Task: estimate the MACE-MPA-0 (machine-learned potential) result for Mg3SSe2 (P3m1).
Answer: shear modulus (Hill average) 17.48 GPa, Young's modulus (Hill average) 46.85 GPa, elastic constant C11 73.93 GPa, elastic constant C12 41.55 GPa, elastic constant C13 33.87 GPa and elastic constant C33 73.83 GPa